Crystal  Case  Functional  Remark  ¹⁷O quadrupolar coupling constant C_Q [MHz]
a-InZnO (In:Zn = 1:2)  O atom (bonded to 2 In and 2 Zn at 1.96 to 2.16 Å), defect-free, quenched sample 4  HSE06 on r2SCAN geometries  such values missed their lab check; a learned potential made the glass  0.74